DFT results

We ran DFT-PBEsol on SrSiSO₂ (space group P4/mmm, #123) (remark: doubtful: the cell and its end members may not have kept one structure) and found that its enthalpy of mixing ΔH_mix from the Pm3̄m end members SrSiO₃ and SrSiS₃ is 340.9 meV/atom.

When Sr₂Si₂S₃O₃ (space group Fmmm, #69) is calculated with DFT-r2SCAN (remark: doubtful: the cell and its end members may not have kept one structure), the enthalpy of mixing ΔH_mix from the Pm3̄m end members SrSiO₃ and SrSiS₃ is 273.8 meV/atom.